Zr substituting for Cu in Pt7Cu (Fm-3m) (1 in 4) was studied in r2SCAN+SOC (remark: doubtful), where its density of states within about 0.4 eV of the Fermi level equals 1.013 states/eV per atom.
Ge substituting for C in CdC2O4 (P21/c) (1 in 8) was studied in HSE06, where its theoretical widest gap near the Fermi level equals 4.531 eV and its theoretical gap between filled and empty levels equals 4.531 eV.
Within PBEsol, the (1 0 0) facet of BiSr$_3$S$_4$ (No. 139) (12.0 Å thick layer) is found to have a density of states within about 0.2 eV of the Fermi level of 0.239 states/eV per atom.
Within HSE06, the Hg$_\text{Cd}$ defect (site 5 of 6) in Cd$_6$SSe$_2$Te$_3$ (No. 8) (1-in-18 replacement) (remark: doubtful: it includes the strain energy of another functional's geometry) is found to have a substitution energy of 0.99 eV.
Within WC, the (1 0 0) facet of AgSbS$_2$ (silver antimony disulfide) (No. 99) (8.2 Å thick layer) is found to have an ionization potential of 4.92 eV.
W$_2$Re$_3$Ta$_2$ (No. 8) was studied in PBEsol, where its formation energy equals -0.10 eV/atom.
Within r²SCAN, the (010) surface of Ta5Mo3 (C2/m) (4.8 Å film) is found to have a density of states within about 0.2 eV of the Fermi level of 0.693 states/eV per atom.
Within r²SCAN, the (010) surface of Ti2TaNb3 (P-1) (5.3 Å film) is found to have a mean distance to the nearest neighbour of 2.678 Å, a distance between the film's outermost nuclei of 3.839 Å and a shortest distance between two atoms of 2.647 Å.
An isolated sheet of CdAt$_2$ (No. 166) (1 monolayer) was studied in r2SCAN+rVV10, where its formation energy equals -0.70 eV/atom.
The (10$\bar{1}$0) facet of Al$_3$FeZr$_3$Si$_2$ (No. 189) (17.1 Å thick layer) was studied in PBEsol+DMFT, where its theoretical band gap equals 0.00 eV.
The neutral Y$_\text{Sn}$ defect (12-fold site) in Sn$_3$Y$_2$Sb (No. 141) (24-atom supercell) was studied in HSE06, where its density of states within about 0.4 eV of the Fermi level equals 0.372 states/eV per atom.
Within HSE06, the (0 1 0) facet of Sn$_3$AgNi$_3$ (No. 8) (8.2 Å thick layer) is found to have a theoretical band gap of 0.00 eV.
Within PBEsol, SnAg$_5$ (No. 12) is found to have a density of states within about 0.4 eV of the Fermi level of 0.264 states/eV per atom.
The O$_\text{C}$ defect in AuMnY$_2$C (No. 123) (1-in-6 replacement) was studied in PBEsol, where its density of states within about 0.4 eV of the Fermi level equals 0.702 states/eV per atom, its net spin moment of the cell equals 0.001 μB and its largest spin moment on one atom equals 2.238 μB.
A sheet of MnSnSe4 (P2/m) (1 layer) was studied in HSE06, where its ionization potential equals 5.97 eV.
Within r2SCAN+SOC, Al$_2$Ga$_2$N$_3$As (No. 1) is found to have a density of states within about 0.4 eV of the Fermi level of 0.040 states/eV per atom.
CdCa$_2$SbBr$_3$ (No. 123) was studied in SCAN, where its formation energy equals -1.56 eV/atom.
Within SevenNet-0 (machine-learned potential), Hf5TiSi6 (C2) is found to have a bulk modulus of 155 GPa.
Within PET-MAD-S 1.6 (machine-learned potential), the Ag$_\text{Zn}$ defect in ZnFrAs (No. 187) (1-in-12 replacement) is found to have a substitution energy of 0.86 eV.
Within r2SCAN+D3(BJ), a sheet of BiSbTe3 (P21/m) (2 layers) is found to have a cleavage energy of 0.32 J/m2.
A (110) slab of AgIr$_2$Mg$_3$ (thickness: approx. 11 Å, indexing: ordered cell, substitution: Pd for outermost Ag) was studied in HISS, where its work function equals 4.27 eV.
Within r²SCAN, ZnCuTi$_6$ (No. 123) is found to have a lattice constant a of 3.977 Å and a lattice constant c of 7.970 Å.
Within GAM, the (100) surface of Au3GaSn (P21/m) (10.9 Å film) (remark: doubtful: it includes the strain energy of another functional's geometry) is found to have a surface energy of 0.05 J/m2.
Within r2SCAN+rVV10, bixbyite indium sesquioxide is found to have a formation energy of -1.91 eV/atom. As measured, it has a formation enthalpy of -925.79 kJ/mol (cubic, 298.15 K).
Ti substituting for Zr in Zr4Ru7Si6 (Im-3m) (1 in 8) was studied in r²SCAN, where its lattice constant a equals 8.003 Å, its mean distance from the doped site to its 12 nearest neighbours equals 2.807 Å and its change in volume per atom equals -0.890 %.
Ga$_3$Cd$_3$V (No. 166) was studied in PET-MAD-S 1.6 (machine-learned potential), where its elastic constant C44 equals 27.44 GPa, its highest zone-centre vibration of the computed cell equals 241.1 cm⁻¹, its Poisson's ratio (Hill average) equals 0.299, its longitudinal speed of sound in a polycrystal equals 4.152 km/s, its transverse speed of sound in a polycrystal equals 2.225 km/s and its elastic Debye temperature equals 277.6 K.
Within r²SCAN, the Hf$_\text{Y}$ defect in ZrIn$_3$Y$_3$Te$_8$ (No. 166) (1-in-6 replacement) is found to have a lattice constant a of 8.559 Å, a lattice constant c of 24.23 Å, a mean distance from the doped site to its 6 nearest neighbours of 2.938 Å and a change in volume per atom of -1.957 %.
Within LDA, the (1 0 0) facet of Mg$_2$BaO$_3$ (No. 71) (8.9 Å thick layer) is found to have an electron affinity of 2.20 eV.
Within SG4, a neutral Ta-on-Zr antisite in Hf2Zr2TaSe10 (P-3m1) (45-atom cell) is found to have a density of states within about 0.4 eV of the Fermi level of 0.294 states/eV per atom.
V substituting for Mo in NbMoAlC (P63mc) (1 in 8) was studied in MACE-MPA-0 (machine-learned potential), where its substitution energy equals -0.96 eV.
Within SevenNet-l3i5 (machine-learned potential), the neutral V$_\text{Ca}$ defect in Cd$_3$CaO$_4$ (No. 123) (32-atom cell, μ$_i$ = μ$_i$(pure element)) is found to have a formation energy of 7.19 eV.
Within r²SCAN, an isolated sheet of PtSe$_2$ (platinum(IV) selenide) (No. 166) (1 monolayer) is found to have an electron affinity of 4.34 eV.